First-principles data

Calculations on calcium on the rubidium site in As1 Cu1 K1 Rb1 (space group #11) (sublattice concentration 1/8) with HSE06 hybrid DFT yield a calculated widest gap in the density of states around EF of 1.620 eV and a calculated energy of the lowest unoccupied state relative to the highest occupied state of 0.000 eV. Calculations on a neutral nickel-on-arsenic antisite defect (5-fold site) in As3 Cu1 Ni4 Y2 (space group #115) (30-site supercell) with HISS (remark: doubtful: the average over energy may be far from the value at the Fermi level itself, and can even change the other way) yield a near-Fermi-level density of states (DOS, window half-width ≈ 0.4 eV) of 0.340 states/eV per atom. Calculations on a neutral Ru vacancy in TaRu2Fe (space group Fm-3m) (32-atom cell) with DFT (PBEsol) yield a spin polarization P close to the Fermi level of -17.17 %, a M_tot per cell of 34.7 μ_B and a largest single-site spin moment (m_max) of 3.208 μ_B. Calculations on a (100)-oriented Al2 Ba1 Te4 surface (space group #125) (d_slab = 4.2 Å) with BEEF-vdW (remark: doubtful: it includes the strain energy of another functional's geometry) yield a surface energy γ of 0.2 J m-2. With r2SCAN meta-GGA, we obtain for the (001) surface of NbGe (space group P213) (7.6 Å film) an avg. NN distance rNN of 2.659 angstrom, a slab thickness between the outermost nuclei of 5.991 angstrom and a shortest nearest-neighbor distance of 2.625 angstrom. With DFT (PBEsol), we obtain for the (100) surface of YAsO (space group Imm2) (9.8 Å film) (remark: doubtful: the cell's symmetry or starting geometry may have kept it from a lower structure) a work function Φ of 3.9 eV. Calculations on magnesium on the cobalt site in B1 Co2 (space group #140) (sublattice concentration 1/16) with SOGGA11 yield a near-Fermi-level density of states (DOS, window half-width ≈ 0.4 eV) of 1.086 states/eV per atom, a spin polarization P close to the Fermi level of -35.48 %, a M_tot per cell of 10.54 μ_B and a largest single-site spin moment (m_max) of 1.111 μ_B. Calculations on Ni substituting for Co in SrCo2Al9 (space group P6/mmm) (1 in 4) with DFT (PBEsol) yield a near-Fermi-level density of states (DOS, window half-width ≈ 0.4 eV) of 0.242 states/eV per atom. With HSE06 hybrid DFT, we obtain for tin on the aluminum site in Ag2 Al1 Ca5 (space group #69) (sublattice concentration 1/4) a ΔE_sub of -1.3 eV. With HSE06 hybrid DFT, we obtain for a (100)-oriented As2 Ba1 Nb1 Rh1 surface (space group #119) (d_slab = 10.2 Å) a work function Φ of 3.9 eV. Calculations on hafnium on the vanadium site (6-fold site) in Ni6 V7 (space group #166) (sublattice concentration 1/28) with MACE-MPA-0 (machine-learned potential) yield a ΔE_sub of 0.1 eV. Calculations on zinc on the aluminum site in Al8 Cu1 Pt2 Rh1 (space group #89) (sublattice concentration 1/16) with DFT (PBEsol) yield a cell length a of 5.987 angstrom, a length of lattice vector c of 5.202 angstrom, a doped-site bond distance d_avg, averaged over the 15 nearest neighbours of 2.989 angstrom and a lattice volume change on a per-atom basis of -0.113 %. With r2SCAN+rVV10, we obtain for antimony on the selenium site (site 2 of 2) in Se2 Te4 W3 (space group #156) (sublattice concentration 1/8) a ΔE_sub of 2.0 eV. With PBEsol+DMFT, we obtain for rhenium on the iron site in full-Heusler FeCo₂Ge (sublattice concentration 1/8) a largest screened d-shell local moment in the paramagnetic phase of 2.526 μ_B and a maximum short-time (τ = 0) d-shell moment of 2.721 μ_B. With r2SCAN meta-GGA, we obtain for a (100)-oriented Ag4 Mg2 Sr1 surface (space group #139) (d_slab = 14.3 Å) a near-Fermi-level density of states (DOS, window half-width ≈ 0.2 eV) of 0.428 states/eV per atom. Calculations on As3 Br1 Ca2 O12 Pb3 (space group #176) with r2SCAN meta-GGA yield an effective mass of electrons of 0.98 mₑ.